Simulation summary

When BaAlTe2F [P4/mmm] (on the lattice of BaScTe2F) is calculated with DFT (r2SCAN), the bulk modulus is 35 GPa.
We ran MACE-MPA-0 (machine-learned potential) on SrLiP [P63/mmc] (on the lattice of SrLiAs) and found that its bulk modulus is 37 GPa.